crystal, system, method, remark, result
"thermal-mode ALD of CoSi, step 1 Co(CH2CHCH2)(CO)3, step 2 SiH2I2, on the CoSi(100) growth surface with both Co and Si in the terminating layer", "doses: 10 Pa for 2 s then 100 Pa for 10 s, with 5 s purges", a mean-field microkinetic model on RPBE//rev-vdW-DF2 (worse than guessing on published processes), "this model missed its lab check; growth from the precursor alone may be false; the model has no sink for the precursor's carbon, so any that stays limits growth; some by-products' volatility is assumed; self-limited growth, off the film's composition, with solid C favoured", net Co GPC at 200 °C 0.23 atoms/nm²; net Si GPC at 200 °C 0.46 atoms/nm²
"thermal ALD of CoSi2 on Si-terminated CoSi2(111) from Co(Me-amd)2, then SiH4, then H2", "doses: 10 Pa for 2 s then 100 Pa for 10 s then 100 Pa for 10 s, with 5 s purges, Me-amd: N,N'-dimethylacetamidinate", a mean-field microkinetic model on RPBE//rev-vdW-DF2 (worse than guessing on published processes), "this model missed its lab check; growth from the precursor alone may be false; the precursor already loosens a ligand as it lands; the model has no sink for the precursor's carbon, so any that stays limits growth; self-limited growth; the amount may depend on the film's assumed reach", net Co GPC at 400 °C 22 atoms/nm²; net Si GPC at 400 °C 44 atoms/nm²